Relaxed structures from a DFT study of the reaction N-GaMe2* + NH3 + NH3 → N-GaMe(NH2)* + CH4 + NH3 (co-reactant's ligand exchange; following N-H* + GaMe3 → N-GaMe2* + CH4; the grafted Ga is bonded to one N and one NH2 of the surface) on GaN(10-10), with one NH2 on each top Ga and one H on each top N

They can include metastable forms, forms that only their symmetry keeps from distorting, and reference structures, such as a clean host or a free molecule. Many lattices were held, and may come from another functional. Learned potentials proposed many of the starting structures, and made any amorphous part.

A slab (2 C, 49 Ga, 41 H and 60 N atoms), relaxed in r2SCAN+rVV10 with the first 72 atoms held:
152
Lattice="10.8451 0 0 -4.9375 9.0948 0 0 0 32.5" pbc="T T F"
H 2.153 0.94 6
H 4.947 2.454 6.001
H 7.739 3.969 6
H -0.313 5.485 6.001
H 2.476 7.003 6
H 5.271 8.517 6.001
H 4.32 0.944 6.148
H 7.113 2.458 6.148
H -0.94 3.975 6.149
H 1.854 5.49 6.149
H 4.644 7.007 6.148
H -3.407 8.523 6.148
N 1.445 0.383 6.471
N 4.237 1.899 6.471
N 7.03 3.414 6.471
N -1.023 4.93 6.472
N 1.769 6.446 6.472
N 4.561 7.962 6.471
H 8.385 1.216 7.479
H 0.332 2.733 7.479
H 3.125 4.248 7.479
H 5.918 5.764 7.479
H -2.135 7.279 7.479
H 0.656 8.796 7.479
Ga 1.394 0.711 8.309
Ga 4.186 2.227 8.309
Ga 6.979 3.743 8.309
Ga -1.074 5.258 8.309
Ga 1.718 6.775 8.31
Ga 4.51 8.29 8.309
N 8.537 0.934 8.448
N 0.484 2.45 8.448
N 3.276 3.966 8.448
N 6.068 5.481 8.448
N -1.985 6.997 8.448
N 0.807 8.513 8.448
Ga 6.809 0.778 9.312
N 3.084 0.95 9.274
Ga -1.244 2.294 9.312
N 5.876 2.466 9.274
Ga 1.548 3.81 9.312
N 8.668 3.982 9.274
Ga 4.341 5.326 9.312
N 0.615 5.498 9.275
Ga -3.712 6.841 9.312
N 3.407 7.013 9.274
Ga -0.92 8.357 9.312
N 6.199 8.529 9.274
N 7.122 0.198 11.128
Ga 2.79 1.514 11.105
N -0.93 1.714 11.127
Ga 5.582 3.03 11.106
N 1.862 3.23 11.127
Ga 8.374 4.546 11.106
N 4.654 4.745 11.127
Ga 0.321 6.062 11.106
N -3.399 6.261 11.127
Ga 3.113 7.577 11.106
N -0.607 7.777 11.128
Ga 5.905 9.093 11.105
Ga 5.421 0.001 12.048
N 1.697 0.198 12.031
Ga 8.213 1.517 12.048
N 4.489 1.714 12.031
Ga 0.16 3.033 12.048
N 7.282 3.229 12.032
Ga 2.952 4.549 12.048
N -0.771 4.745 12.032
Ga 5.745 6.064 12.048
N 2.021 6.261 12.031
Ga -2.309 7.58 12.048
N 4.813 7.777 12.031
Ga 1.402 0.763 13.87
N 8.515 0.955 13.881
Ga 4.189 2.274 13.874
N 0.464 2.471 13.878
Ga 6.971 3.785 13.872
N 3.257 3.986 13.882
Ga -1.073 5.307 13.864
N 6.046 5.501 13.879
Ga 1.719 6.825 13.864
N -2.004 7.021 13.879
Ga 4.509 8.337 13.864
N 0.788 8.538 13.881
Ga 6.814 0.762 14.811
N 3.097 0.964 14.809
Ga 9.608 2.275 14.798
N 5.881 2.474 14.818
Ga 1.557 3.781 14.804
N 8.677 3.986 14.779
Ga 4.353 5.297 14.808
N 0.632 5.501 14.783
Ga 7.138 6.824 14.797
N 3.421 7.015 14.79
Ga -0.915 8.344 14.804
N -4.633 8.539 14.781
Ga -0.01 0.021 16.598
N 7.112 0.208 16.642
N -0.93 1.722 16.632
N 1.854 3.218 16.643
Ga 8.357 4.569 16.591
N 4.653 4.727 16.649
Ga 0.312 6.098 16.594
N 7.426 6.26 16.625
Ga 3.1 7.608 16.605
N -0.616 7.789 16.632
Ga 2.829 1.53 16.655
Ga 5.556 3 16.671
N 1.71 0.167 17.485
N 7.314 3.205 17.502
Ga 2.953 4.531 17.547
N -0.767 4.747 17.458
N 2.037 6.239 17.483
N 4.828 7.76 17.472
Ga 8.239 1.47 17.609
N 4.49 1.706 17.644
Ga 0.148 3.032 17.581
Ga 5.741 6.045 17.589
Ga -2.294 7.528 17.596
Ga 0.482 9.078 17.614
H 1.552 0.464 18.448
H -0.955 5.136 18.393
H 1.855 6.634 18.417
H 4.637 8.16 18.403
H 7.166 3.556 18.45
N 8.637 0.738 19.304
N -1.974 6.82 19.316
N 0.863 8.293 19.304
N 0.404 2.812 19.449
N 3.136 3.885 19.364
N 6.061 5.571 19.387
H 0.129 7.628 19.548
Ga 4.183 2.158 19.57
H -2.78 6.244 19.577
H 7.861 0.178 19.651
H 2.173 3.619 19.652
H 5.651 4.703 19.71
H 0.326 1.866 19.808
H 8.861 1.417 20.023
H -0.276 3.363 19.968
H 3.472 4.606 19.997
H -1.888 7.525 20.043
H 5.809 6.288 20.06
H 0.901 8.954 20.074
H 2.157 0.471 20.211
H 6.729 2.832 20.22
C 3 0.991 20.671
C 5.794 2.53 20.693
H 3.612 0.235 21.175
H 6.014 1.627 21.274
H 5.536 3.301 21.43
H 2.58 1.635 21.453

A slab (2 C, 49 Ga, 47 H and 62 N atoms), relaxed in r2SCAN+rVV10 with the first 72 atoms held:
160
Lattice="10.8451 0 0 -4.9375 9.0948 0 0 0 32.5" pbc="T T F"
H 2.153 0.94 6
H 4.947 2.454 6.001
H 7.739 3.969 6
H -0.313 5.485 6.001
H 2.476 7.002 6
H 5.27 8.517 6.001
H 4.32 0.944 6.148
H 7.113 2.458 6.148
H -0.94 3.975 6.149
H 1.854 5.49 6.149
H 4.644 7.007 6.148
H -3.407 8.523 6.148
N 1.445 0.383 6.471
N 4.237 1.899 6.471
N 7.03 3.414 6.471
N -1.023 4.93 6.472
N 1.769 6.446 6.472
N 4.561 7.962 6.471
H 8.385 1.216 7.479
H 0.332 2.733 7.479
H 3.125 4.248 7.479
H 5.918 5.764 7.479
H -2.136 7.279 7.479
H 0.656 8.796 7.479
Ga 1.394 0.711 8.309
Ga 4.186 2.227 8.309
Ga 6.978 3.742 8.309
Ga -1.074 5.258 8.31
Ga 1.718 6.775 8.31
Ga 4.51 8.29 8.309
N 8.537 0.934 8.448
N 0.484 2.45 8.448
N 3.276 3.966 8.448
N 6.068 5.481 8.448
N -1.985 6.997 8.448
N 0.807 8.513 8.448
Ga 6.809 0.778 9.312
N 3.084 0.95 9.274
Ga -1.244 2.294 9.312
N 5.876 2.466 9.274
Ga 1.548 3.81 9.312
N 8.668 3.982 9.274
Ga 4.341 5.326 9.312
N 0.615 5.498 9.275
Ga -3.712 6.842 9.312
N 3.407 7.013 9.274
Ga -0.92 8.357 9.312
N 6.199 8.529 9.274
N 7.122 0.198 11.128
Ga 2.79 1.514 11.105
N -0.93 1.714 11.127
Ga 5.582 3.03 11.106
N 1.862 3.23 11.127
Ga 8.374 4.546 11.106
N 4.654 4.746 11.127
Ga 0.321 6.062 11.106
N -3.399 6.261 11.127
Ga 3.113 7.577 11.106
N -0.607 7.777 11.128
Ga 5.905 9.093 11.105
Ga 5.421 0.001 12.048
N 1.697 0.198 12.031
Ga 8.213 1.517 12.047
N 4.49 1.714 12.031
Ga 0.16 3.033 12.048
N 7.282 3.229 12.032
Ga 2.952 4.549 12.048
N -0.771 4.745 12.031
Ga 5.744 6.064 12.048
N 2.021 6.261 12.031
Ga -2.309 7.58 12.048
N 4.813 7.777 12.031
Ga 1.401 0.762 13.868
N 8.513 0.951 13.879
Ga 4.192 2.268 13.876
N 0.462 2.472 13.878
Ga 6.975 3.788 13.867
N 3.259 3.985 13.881
Ga -1.069 5.311 13.865
N 6.045 5.504 13.884
Ga 1.718 6.827 13.866
N -1.999 7.022 13.88
Ga 4.507 8.334 13.867
N 0.788 8.537 13.884
Ga 6.811 0.765 14.816
N 3.086 0.96 14.795
Ga 9.603 2.273 14.789
N 5.895 2.483 14.795
Ga 1.561 3.782 14.801
N -2.162 3.99 14.784
Ga 4.35 5.293 14.814
N 0.633 5.503 14.793
Ga -3.703 6.826 14.79
N 3.419 7.012 14.801
Ga -0.914 8.35 14.815
N -4.635 8.536 14.786
Ga -0.001 0.024 16.6
N 7.117 0.194 16.645
N 9.903 1.712 16.624
N 1.85 3.231 16.639
Ga 8.357 4.564 16.595
Ga 0.318 6.095 16.605
N 7.439 6.266 16.626
Ga 3.1 7.603 16.616
N -0.607 7.779 16.646
Ga 2.86 1.546 16.657
Ga 5.544 2.988 16.658
N 4.645 4.735 16.662
N 1.714 0.182 17.494
N 7.311 3.21 17.498
N -0.76 4.738 17.482
N 2.044 6.226 17.53
N 4.832 7.764 17.491
Ga 5.392 0.051 17.614
Ga 8.223 1.477 17.593
N 4.501 1.719 17.566
Ga 0.15 3.007 17.554
Ga 2.96 4.505 17.585
Ga 5.752 6.044 17.568
Ga -2.294 7.552 17.577
H 1.555 0.514 18.449
H 7.147 3.562 18.445
H -0.948 5.086 18.427
H 1.821 6.656 18.436
H 4.658 8.147 18.428
H 3.832 2.935 19.119
N 8.548 0.807 19.348
N 6.089 5.481 19.345
N 0.844 8.361 19.334
N 0.422 2.494 19.366
H 2.257 3.101 19.424
N 3.135 3.661 19.384
N -2.037 6.944 19.377
H 0.092 7.701 19.539
H 7.771 0.195 19.601
H -0.144 1.676 19.594
H 5.485 4.721 19.64
H -2.797 6.287 19.583
H 0.127 3.217 20.018
H 5.962 6.207 20.044
H -2.163 7.717 20.029
H 8.584 1.531 20.061
H 0.762 9.071 20.06
H 2.878 6.653 20.341
H -0.774 6.139 20.849
N 2.697 6.145 21.206
Ga 3.326 4.183 21.286
H 1.659 6.165 21.351
H 5.799 3.415 21.493
N -0.188 5.975 21.679
H 3.117 6.697 21.949
H 0.979 3.201 21.96
C 5.154 4.11 22.041
H -0.413 5.052 22.04
H 5.676 5.07 22.067
C 1.966 3.294 22.414
H -0.514 6.635 22.38
H 2.305 2.28 22.651
H 5.075 3.742 23.069
H 1.859 3.828 23.365

A slab (2 C, 49 Ga, 47 H and 62 N atoms), relaxed in r2SCAN+rVV10 with the first 72 atoms held:
160
Lattice="10.8451 0 0 -4.9375 9.0948 0 0 0 32.5" pbc="T T F"
H 2.153 0.94 6
H 4.947 2.454 6.001
H 7.739 3.969 6
H -0.313 5.485 6.001
H 2.476 7.002 6
H 5.27 8.517 6.001
H 4.32 0.944 6.148
H 7.113 2.458 6.148
H -0.94 3.975 6.149
H 1.854 5.49 6.149
H 4.644 7.007 6.148
H -3.407 8.523 6.148
N 1.445 0.383 6.471
N 4.237 1.899 6.471
N 7.03 3.414 6.471
N -1.023 4.93 6.472
N 1.769 6.446 6.472
N 4.561 7.962 6.471
H 8.385 1.216 7.479
H 0.332 2.733 7.479
H 3.125 4.248 7.479
H 5.918 5.764 7.479
H -2.136 7.279 7.479
H 0.656 8.796 7.479
Ga 1.394 0.711 8.309
Ga 4.186 2.227 8.309
Ga 6.978 3.742 8.309
Ga -1.074 5.258 8.31
Ga 1.718 6.775 8.31
Ga 4.51 8.29 8.309
N 8.537 0.934 8.448
N 0.484 2.45 8.448
N 3.276 3.966 8.448
N 6.068 5.481 8.448
N -1.985 6.997 8.448
N 0.807 8.513 8.448
Ga 6.809 0.778 9.312
N 3.084 0.95 9.274
Ga -1.244 2.294 9.312
N 5.876 2.466 9.274
Ga 1.548 3.81 9.312
N 8.668 3.982 9.274
Ga 4.341 5.326 9.312
N 0.615 5.498 9.275
Ga -3.712 6.842 9.312
N 3.407 7.013 9.274
Ga -0.92 8.357 9.312
N 6.199 8.529 9.274
N 7.122 0.198 11.128
Ga 2.79 1.514 11.105
N -0.93 1.714 11.127
Ga 5.582 3.03 11.106
N 1.862 3.23 11.127
Ga 8.374 4.546 11.106
N 4.654 4.746 11.127
Ga 0.321 6.062 11.106
N -3.399 6.261 11.127
Ga 3.113 7.577 11.106
N -0.607 7.777 11.128
Ga 5.905 9.093 11.105
Ga 5.421 0.001 12.048
N 1.697 0.198 12.031
Ga 8.213 1.517 12.047
N 4.49 1.714 12.031
Ga 0.16 3.033 12.048
N 7.282 3.229 12.032
Ga 2.952 4.549 12.048
N -0.771 4.745 12.031
Ga 5.744 6.064 12.048
N 2.021 6.261 12.031
Ga -2.309 7.58 12.048
N 4.813 7.777 12.031
Ga 1.399 0.759 13.868
N 8.516 0.955 13.88
Ga 4.19 2.267 13.874
N 0.458 2.469 13.875
Ga 6.979 3.79 13.869
N 3.257 3.984 13.877
Ga -1.072 5.31 13.868
N 6.053 5.507 13.885
Ga 1.713 6.827 13.865
N -2.005 7.021 13.889
Ga 4.508 8.336 13.866
N 0.785 8.537 13.884
Ga 6.811 0.767 14.809
N 3.086 0.958 14.79
Ga 9.604 2.278 14.796
N 5.895 2.484 14.788
Ga 1.552 3.783 14.791
N -2.168 3.996 14.804
Ga 4.35 5.297 14.792
N 0.628 5.505 14.795
Ga -3.701 6.822 14.81
N 3.417 7.013 14.793
Ga -0.915 8.35 14.819
N 6.211 8.531 14.792
Ga -0.005 0.034 16.602
N 7.111 0.199 16.634
N 9.906 1.72 16.627
Ga 5.538 2.981 16.647
N 1.847 3.228 16.614
Ga -2.475 4.56 16.628
N 4.652 4.738 16.638
Ga 0.307 6.091 16.614
Ga 3.083 7.608 16.604
Ga 2.855 1.55 16.651
N 7.434 6.259 16.677
N -0.616 7.777 16.651
N 1.707 0.193 17.487
N 7.302 3.2 17.504
Ga 2.945 4.514 17.529
N -0.752 4.727 17.502
Ga 5.711 6.061 17.532
N 2.039 6.23 17.507
N 4.814 7.772 17.486
Ga 5.392 0.049 17.616
Ga 8.232 1.46 17.587
N 4.498 1.715 17.554
Ga 0.174 2.994 17.589
Ga -2.295 7.577 17.595
H 1.556 0.55 18.435
H 1.855 6.617 18.44
H 4.622 8.165 18.418
H 7.129 3.44 18.48
H -0.889 5.047 18.465
H 3.865 2.962 19.027
N 8.576 0.793 19.325
N 3.317 3.802 19.304
N 0.886 8.387 19.328
N 0.532 2.494 19.372
N -1.987 7.076 19.413
N 5.779 5.675 19.473
H 7.804 0.207 19.638
H 0.181 7.69 19.564
H -0.023 1.691 19.656
H 2.434 3.408 19.66
H 6.582 5.097 19.716
H -2.741 6.517 19.798
H 5.961 6.572 19.925
H 8.744 1.49 20.043
H 0.293 3.265 20.006
H -1.928 7.895 20.015
H 0.797 9.091 20.06
H 2.759 6.954 20.415
Ga 4.241 4.899 20.624
H -0.505 5.886 20.575
N 0.103 5.161 20.958
H 1.032 5.571 21.105
N 3.072 6.275 21.105
H 5.872 3.148 21.526
H 1.918 2.165 21.832
H -0.258 4.932 21.879
H 3.334 6.797 21.932
C 5.212 3.886 21.997
H 5.832 4.54 22.617
H 4.535 3.342 22.66
H 1.944 3.695 22.737
C 1.65 2.645 22.773
H 0.57 2.578 22.907
H 2.152 2.151 23.605

A slab (2 C, 49 Ga, 47 H and 62 N atoms), relaxed in r2SCAN+rVV10 with the first 72 atoms held:
160
Lattice="10.8451 0 0 -4.9375 9.0948 0 0 0 32.5" pbc="T T F"
H 2.153 0.94 6
H 4.947 2.454 6.001
H 7.739 3.969 6
H -0.313 5.485 6.001
H 2.476 7.003 6
H 5.271 8.517 6.001
H 4.32 0.944 6.148
H 7.113 2.458 6.148
H -0.94 3.975 6.149
H 1.854 5.49 6.149
H 4.644 7.007 6.148
H -3.407 8.523 6.148
N 1.445 0.383 6.471
N 4.237 1.899 6.471
N 7.03 3.414 6.471
N -1.023 4.93 6.472
N 1.769 6.446 6.472
N 4.561 7.962 6.471
H 8.385 1.216 7.479
H 0.332 2.733 7.479
H 3.125 4.248 7.479
H 5.918 5.764 7.479
H -2.135 7.279 7.479
H 0.656 8.796 7.479
Ga 1.394 0.711 8.309
Ga 4.186 2.227 8.309
Ga 6.979 3.743 8.309
Ga -1.074 5.258 8.309
Ga 1.718 6.775 8.31
Ga 4.51 8.29 8.309
N 8.537 0.934 8.448
N 0.484 2.45 8.448
N 3.276 3.966 8.448
N 6.068 5.481 8.448
N -1.985 6.997 8.448
N 0.807 8.513 8.448
Ga 6.809 0.778 9.312
N 3.084 0.95 9.274
Ga -1.244 2.294 9.312
N 5.876 2.466 9.274
Ga 1.548 3.81 9.312
N 8.668 3.982 9.274
Ga 4.341 5.326 9.312
N 0.615 5.498 9.275
Ga -3.712 6.841 9.312
N 3.407 7.013 9.274
Ga -0.92 8.357 9.312
N 6.199 8.529 9.274
N 7.122 0.198 11.128
Ga 2.79 1.514 11.105
N -0.93 1.714 11.127
Ga 5.582 3.03 11.106
N 1.862 3.23 11.127
Ga 8.374 4.546 11.106
N 4.654 4.745 11.127
Ga 0.321 6.062 11.106
N -3.399 6.261 11.127
Ga 3.113 7.577 11.106
N -0.607 7.777 11.128
Ga 5.905 9.093 11.105
Ga 5.421 0.001 12.048
N 1.697 0.198 12.031
Ga 8.213 1.517 12.048
N 4.489 1.714 12.031
Ga 0.16 3.033 12.048
N 7.282 3.229 12.032
Ga 2.952 4.549 12.048
N -0.771 4.745 12.032
Ga 5.745 6.064 12.048
N 2.021 6.261 12.031
Ga -2.309 7.58 12.048
N 4.813 7.777 12.031
Ga 1.403 0.763 13.871
N 8.514 0.954 13.88
Ga 4.188 2.273 13.874
N 0.464 2.47 13.876
Ga 6.971 3.785 13.87
N 3.258 3.986 13.881
Ga -1.073 5.308 13.863
N 6.046 5.502 13.88
Ga 1.72 6.824 13.864
N -2.002 7.022 13.879
Ga 4.509 8.336 13.865
N 0.788 8.536 13.881
Ga 6.814 0.761 14.809
N 3.098 0.963 14.814
Ga 9.607 2.275 14.794
N 5.882 2.472 14.814
Ga 1.557 3.78 14.801
N 8.678 3.986 14.778
Ga 4.354 5.297 14.81
N 0.631 5.501 14.783
Ga -3.706 6.825 14.796
N 3.422 7.015 14.792
Ga -0.915 8.344 14.807
N -4.633 8.539 14.784
Ga -0.008 0.019 16.601
N 7.112 0.206 16.642
N 9.911 1.715 16.627
N 1.852 3.213 16.634
Ga 8.357 4.572 16.59
N 4.653 4.728 16.649
Ga 0.312 6.098 16.594
N 7.43 6.266 16.623
Ga 3.099 7.605 16.606
N -0.614 7.791 16.637
Ga 2.834 1.532 16.663
Ga 5.557 3.003 16.666
N 1.71 0.169 17.496
N 7.313 3.211 17.494
N -0.762 4.743 17.455
N 2.039 6.231 17.479
N 4.825 7.76 17.476
Ga 8.234 1.483 17.596
Ga 0.146 3.024 17.571
Ga 2.955 4.517 17.552
Ga 5.75 6.035 17.596
Ga -2.294 7.528 17.601
Ga 0.484 9.084 17.614
N 4.499 1.71 17.651
H 7.15 3.573 18.438
H -0.952 5.126 18.392
H 1.869 6.592 18.423
H 4.649 8.109 18.423
H 1.543 0.491 18.45
N -1.957 6.8 19.314
N 0.862 8.312 19.328
N 8.568 0.829 19.351
N 0.388 2.698 19.424
N 3.112 3.861 19.358
N 6.101 5.548 19.378
H 0.144 7.611 19.522
H 7.794 0.212 19.605
Ga 4.225 2.207 19.586
H 2.168 3.494 19.583
H -2.741 6.195 19.575
H 0.052 1.787 19.724
H 5.478 4.826 19.723
H 8.544 1.584 20.032
H -0.138 3.371 19.977
H 3.271 4.649 20.006
H 5.978 6.338 20.015
H 2.401 0.332 20.084
H -1.865 7.483 20.058
H 0.769 8.993 20.078
H 6.694 3.094 20.278
H 2.423 7.108 20.52
H 5.104 8.935 20.536
C 3.071 0.976 20.655
C 5.833 2.581 20.707
N 3.06 6.45 20.975
H 3.971 6.904 21.035
H -4.198 8.594 21.01
N 5.675 8.324 21.132
H 6.19 1.647 21.154
H 3.691 0.328 21.285
H 2.447 1.589 21.314
H 5.479 3.204 21.538
H 2.724 6.33 21.925
H 5.442 8.559 22.092

A slab (2 C, 49 Ga, 47 H and 62 N atoms), relaxed in r2SCAN+rVV10 with the first 72 atoms held:
160
Lattice="10.8451 0 0 -4.9375 9.0948 0 0 0 32.5" pbc="T T F"
H 2.153 0.94 6
H 4.947 2.454 6.001
H 7.739 3.969 6
H -0.313 5.485 6.001
H 2.476 7.003 6
H 5.271 8.517 6.001
H 4.32 0.944 6.148
H 7.113 2.458 6.148
H -0.94 3.975 6.149
H 1.854 5.49 6.149
H 4.644 7.007 6.148
H -3.407 8.523 6.148
N 1.445 0.383 6.471
N 4.237 1.899 6.471
N 7.03 3.414 6.471
N -1.023 4.93 6.472
N 1.769 6.446 6.472
N 4.561 7.962 6.471
H 8.385 1.216 7.479
H 0.332 2.733 7.479
H 3.125 4.248 7.479
H 5.918 5.764 7.479
H -2.135 7.279 7.479
H 0.656 8.796 7.479
Ga 1.394 0.711 8.309
Ga 4.186 2.227 8.309
Ga 6.979 3.743 8.309
Ga -1.074 5.258 8.309
Ga 1.718 6.775 8.31
Ga 4.51 8.29 8.309
N 8.537 0.934 8.448
N 0.484 2.45 8.448
N 3.276 3.966 8.448
N 6.068 5.481 8.448
N -1.985 6.997 8.448
N 0.807 8.513 8.448
Ga 6.809 0.778 9.312
N 3.084 0.95 9.274
Ga -1.244 2.294 9.312
N 5.876 2.466 9.274
Ga 1.548 3.81 9.312
N 8.668 3.982 9.274
Ga 4.341 5.326 9.312
N 0.615 5.498 9.275
Ga -3.712 6.841 9.312
N 3.407 7.013 9.274
Ga -0.92 8.357 9.312
N 6.199 8.529 9.274
N 7.122 0.198 11.128
Ga 2.79 1.514 11.105
N -0.93 1.714 11.127
Ga 5.582 3.03 11.106
N 1.862 3.23 11.127
Ga 8.374 4.546 11.106
N 4.654 4.745 11.127
Ga 0.321 6.062 11.106
N -3.399 6.261 11.127
Ga 3.113 7.577 11.106
N -0.607 7.777 11.128
Ga 5.905 9.093 11.105
Ga 5.421 0.001 12.048
N 1.697 0.198 12.031
Ga 8.213 1.517 12.048
N 4.489 1.714 12.031
Ga 0.16 3.033 12.048
N 7.282 3.229 12.032
Ga 2.952 4.549 12.048
N -0.771 4.745 12.032
Ga 5.745 6.064 12.048
N 2.021 6.261 12.031
Ga -2.309 7.58 12.048
N 4.813 7.777 12.031
Ga 1.402 0.761 13.872
N 8.516 0.957 13.881
Ga 4.184 2.273 13.873
N 0.467 2.47 13.877
Ga 6.97 3.785 13.87
N 3.258 3.988 13.882
Ga -1.072 5.306 13.862
N 6.049 5.504 13.879
Ga 1.717 6.823 13.864
N -2 7.022 13.879
Ga 4.508 8.337 13.865
N 0.788 8.536 13.879
Ga 6.812 0.764 14.803
N 3.095 0.962 14.817
Ga -1.233 2.274 14.797
N 5.876 2.474 14.809
Ga 1.559 3.78 14.804
N 8.678 3.984 14.775
Ga 4.354 5.303 14.808
N 0.63 5.499 14.784
Ga -3.704 6.827 14.795
N 3.418 7.017 14.788
Ga -0.912 8.345 14.808
N -4.635 8.538 14.787
Ga 10.837 0.011 16.608
N 7.116 0.21 16.633
N -0.92 1.716 16.634
N 1.862 3.216 16.641
Ga 8.361 4.571 16.585
N 4.655 4.746 16.648
Ga 0.31 6.094 16.597
N -3.401 6.27 16.623
Ga 3.094 7.606 16.603
N -0.601 7.796 16.637
Ga 2.831 1.527 16.668
Ga 5.538 3.011 16.656
N 1.709 0.154 17.502
N 7.296 3.211 17.462
N -0.764 4.731 17.458
N 2.031 6.239 17.48
N 4.813 7.756 17.474
Ga 5.432 0.001 17.615
Ga 8.232 1.493 17.572
N 4.493 1.713 17.648
Ga 0.164 3.029 17.58
Ga 2.959 4.536 17.551
Ga 5.77 6.049 17.59
Ga -2.271 7.526 17.601
H 7.123 3.522 18.419
H -0.994 5.112 18.389
H 1.806 6.592 18.419
H 4.63 8.091 18.426
H 1.545 0.442 18.467
N -1.833 6.808 19.293
N 0.976 8.372 19.318
N 8.609 0.963 19.353
N 0.45 2.81 19.441
N 3.16 3.915 19.357
N 6.144 5.796 19.41
H 1.929 8.665 19.535
H 9.434 1.495 19.629
Ga 4.237 2.24 19.578
H 2.193 3.63 19.606
H 7.046 5.379 19.613
H -0.932 7.158 19.613
H 0.677 1.915 19.858
H 7.881 1.257 20
H -0.239 3.266 20.03
H 3.389 4.684 20.008
H 5.443 5.329 19.973
H -2.513 7.005 20.02
H 0.405 8.729 20.08
H 2.401 0.335 20.165
H 6.713 3.119 20.245
H 5.979 7.529 20.612
C 3.089 1.016 20.671
C 5.833 2.659 20.696
H 5.03 8.872 20.694
H 2.437 6.839 20.839
H 6.157 1.746 21.209
N 3.195 6.28 21.225
H 3.717 0.389 21.315
H 2.499 1.652 21.342
N 5.583 8.224 21.252
H 5.489 3.346 21.48
H 3.948 6.931 21.473
H -4.505 8.738 21.689
H 2.843 5.897 22.098

A slab (2 C, 49 Ga, 47 H and 62 N atoms), relaxed in r2SCAN+rVV10 with the first 72 atoms held:
160
Lattice="10.8451 0 0 -4.9375 9.0948 0 0 0 32.5" pbc="T T F"
H 2.153 0.94 6
H 4.947 2.454 6.001
H 7.739 3.969 6
H -0.313 5.485 6.001
H 2.476 7.003 6
H 5.271 8.517 6.001
H 4.32 0.944 6.148
H 7.113 2.458 6.148
H -0.94 3.975 6.149
H 1.854 5.49 6.149
H 4.644 7.007 6.148
H -3.407 8.523 6.148
N 1.445 0.383 6.471
N 4.237 1.899 6.471
N 7.03 3.414 6.471
N -1.023 4.93 6.472
N 1.769 6.446 6.472
N 4.561 7.962 6.471
H 8.385 1.216 7.479
H 0.332 2.733 7.479
H 3.125 4.248 7.479
H 5.918 5.764 7.479
H -2.135 7.279 7.479
H 0.656 8.796 7.479
Ga 1.394 0.711 8.309
Ga 4.186 2.227 8.309
Ga 6.979 3.743 8.309
Ga -1.074 5.258 8.309
Ga 1.718 6.775 8.31
Ga 4.51 8.29 8.309
N 8.537 0.934 8.448
N 0.484 2.45 8.448
N 3.276 3.966 8.448
N 6.068 5.481 8.448
N -1.985 6.997 8.448
N 0.807 8.513 8.448
Ga 6.809 0.778 9.312
N 3.084 0.95 9.274
Ga -1.244 2.294 9.312
N 5.876 2.466 9.274
Ga 1.548 3.81 9.312
N 8.668 3.982 9.274
Ga 4.341 5.326 9.312
N 0.615 5.498 9.275
Ga -3.712 6.841 9.312
N 3.407 7.013 9.274
Ga -0.92 8.357 9.312
N 6.199 8.529 9.274
N 7.122 0.198 11.128
Ga 2.79 1.514 11.105
N -0.93 1.714 11.127
Ga 5.582 3.03 11.106
N 1.862 3.23 11.127
Ga 8.374 4.546 11.106
N 4.654 4.745 11.127
Ga 0.321 6.062 11.106
N -3.399 6.261 11.127
Ga 3.113 7.577 11.106
N -0.607 7.777 11.128
Ga 5.905 9.093 11.105
Ga 5.421 0.001 12.048
N 1.697 0.198 12.031
Ga 8.213 1.517 12.048
N 4.489 1.714 12.031
Ga 0.16 3.033 12.048
N 7.282 3.229 12.032
Ga 2.952 4.549 12.048
N -0.771 4.745 12.032
Ga 5.745 6.064 12.048
N 2.021 6.261 12.031
Ga -2.309 7.58 12.048
N 4.813 7.777 12.031
Ga 1.402 0.763 13.872
N 8.515 0.956 13.882
Ga 4.187 2.273 13.873
N 0.466 2.471 13.878
Ga 6.972 3.784 13.871
N 3.257 3.986 13.879
Ga -1.073 5.308 13.863
N 6.048 5.501 13.875
Ga 1.718 6.823 13.865
N -2.001 7.023 13.878
Ga 4.507 8.337 13.865
N 0.788 8.536 13.883
Ga 6.814 0.76 14.811
N 3.097 0.964 14.813
Ga -1.235 2.274 14.798
N 5.881 2.47 14.811
Ga 1.56 3.782 14.804
N 8.68 3.985 14.778
Ga 4.354 5.299 14.802
N 0.629 5.5 14.787
Ga 7.137 6.827 14.789
N 3.42 7.016 14.791
Ga -0.915 8.345 14.809
N -4.636 8.54 14.785
Ga -0.007 0.014 16.606
N 7.119 0.205 16.646
N -0.924 1.717 16.636
N 1.863 3.221 16.641
Ga 8.348 4.571 16.588
N 4.653 4.733 16.634
Ga 0.315 6.098 16.6
N 7.428 6.266 16.611
Ga 3.104 7.602 16.609
N -0.61 7.792 16.641
Ga 2.835 1.534 16.663
Ga 5.548 3.004 16.659
N 1.713 0.168 17.481
N 7.302 3.209 17.48
N -0.767 4.735 17.462
N 2.036 6.237 17.484
N 4.829 7.753 17.488
Ga 8.233 1.492 17.588
N 4.496 1.71 17.648
Ga 0.169 3.025 17.575
Ga 2.966 4.534 17.555
Ga 5.755 6.028 17.593
Ga -2.294 7.525 17.583
Ga 0.489 9.088 17.616
H 7.145 3.583 18.422
H -0.954 5.084 18.407
H 1.805 6.6 18.419
H 4.609 8.108 18.426
H 1.57 0.425 18.458
N 8.662 0.907 19.348
N 6.149 5.432 19.33
N 0.92 8.333 19.318
N 0.453 2.818 19.437
N 3.186 3.917 19.363
N -2.175 7.042 19.391
H 9.481 1.452 19.618
Ga 4.252 2.225 19.587
H 2.223 3.639 19.625
H 5.533 4.682 19.623
H -2.666 6.178 19.613
H 1.814 8.712 19.625
H 0.738 1.935 19.847
H -1.252 7.041 19.81
H 7.949 1.173 20.023
H -0.26 3.223 20.033
H 3.421 4.698 20
H 6.032 6.157 20.036
H 0.252 8.591 20.04
H 2.471 0.303 20.196
H 6.78 2.984 20.267
H 5.383 8.76 20.436
H -3.979 8.012 20.531
C 3.092 1.047 20.695
C 5.875 2.558 20.701
H 2.554 6.953 20.751
N 5.966 8.14 20.999
N 3.285 6.364 21.145
H 6.13 1.603 21.175
H 4.145 6.916 21.172
H 2.448 1.692 21.304
H 3.718 0.484 21.397
H 5.569 3.234 21.508
H -4.684 8.627 21.868
H 3.02 6.182 22.107
